First-principles data

a-SiO<sub>2</sub> slab with a surface OH concentration of 4.1 per nm², reaction (O)2SiH(NMe2)* + H2O → (O)2SiH(OH)* + HNMe2 (co-reactant's ligand exchange; following O-H* + SiH(NMe2)3 → O-SiH(NMe2)2* + HNMe2 and then O-H* + O-SiH(NMe2)2* → (O)2SiH(NMe2)* + HNMe2; the grafted Si is bonded to two O of the surface), calculated in a cell of 1.45 square nanometers | HSE06-D3(BJ)//r²SCAN+rVV10 with a CCSD(T) cluster correction (remark: r2SCAN+rVV10 missed its lab check on barriers; one patch of a glass that a learned potential made) | activation barrier (from the adsorbed state): 0.85 eV | transition-state energy (relative to the separated reactants): 0.33 eV | reverse barrier (from the adsorbed products): 1.30 eV | overall barrier (largest rise from any state to a later one, desorption included): 0.85 eV
otherwise H-terminated Ge(001)-(2×1), reaction SiCl3* + H* → SiCl2* + HCl(g) (elimination from an adsorbed fragment; the group's Cl leaves with the other site's H, and its Si atom bonds to that site) at the two atoms of one dimer (Ge-SiCl3 and Ge-H), cell cross-section 2.56 nm² parallel to the surface | ωB97M-V//r²SCAN+rVV10 with a CCSD(T) cluster correction (remark: not checked against measurements) | activation barrier: 3.12 eV | reverse barrier (from the adsorbed products): 1.17 eV
otherwise clean Si(001)-2×1 under +3.0% in-plane strain, reaction SiH2* → SiH* + H* (decomposition of an adsorbed fragment; the group's H moves to a surface Si atom that is bonded to its site) bridging neighbouring atoms of two dimers in one row (Si and Si), cell cross-section 2.51 nm² parallel to the surface | RPBE//r²SCAN+rVV10 (remark: r2SCAN+rVV10 missed its lab check on barriers; a bare dimer is flat rather than buckled in some state; a state with two lone dangling bonds may have a lower, spin-polarized form; on this stretched face a flat dimer may be lower; the reference surface isn't in its lowest form) | activation barrier (largest rise from a minimum to a saddle): 0.80 eV
β-Si3N4(0001) with 6.0 F and 6.0 NH per nm², etch step (*N)2(*NH)SiF + CF4(g) → (*N)2SiF2 + *NH(CF3) (CF4 breaking the Si-N back bond (to *NH)), 1.50 nm² cell | rev-vdW-DF2//r²SCAN+rVV10 (remark: r2SCAN+rVV10 missed its lab check on barriers; a structure isn't fully relaxed) | activation barrier (from the adsorbed state): 4.21 eV | transition-state energy (relative to the separated reactants): 4.01 eV | reverse barrier (from an intermediate): 1.38 eV | overall barrier (largest rise from any state to a later one): 4.21 eV
fluorinated (0001)-oriented alpha-phase Al<sub>2</sub>O<sub>3</sub>, fluorine areal density 10.2×10¹⁴ cm⁻², ligand transfer F* + Al(C2H5)3 → C2H5* + AlF(C2H5)2, which hands C2H5 to a top Al atom (originally bonded to 2 O and 2 F), simulation cell with a 1.37 nm² cross-section parallel to the surface | ωB97M-V//r²SCAN+rVV10 (remark: r2SCAN+rVV10 missed its lab check on barriers; a higher saddle may lie on the way; the starting site has a lower form) | activation barrier (from the adsorbed state): 0.11 eV | transition-state energy (relative to the separated reactants): -1.41 eV | reverse barrier (from the adsorbed products): 0.37 eV
(-111) surface of monoclinic HfO<sub>2</sub>, hydroxylated with 2.3 terminal and 2.3 bridging OH per nm², reaction OH* + EtOH → OEt* + H2O (surface group's replacement), calculated in a cell of 1.31 square nanometers | RPBE//r²SCAN+rVV10 (remark: not checked against measurements; the barrier may be largely the molecule's release from another site; the saddle covers only part of the step) | activation barrier (from the adsorbed state): 0.40 eV | transition-state energy (relative to the separated reactants): -0.14 eV | reverse barrier (from the adsorbed products): -0.07 eV | overall barrier (largest rise from any state to a later one, desorption included): 0.83 eV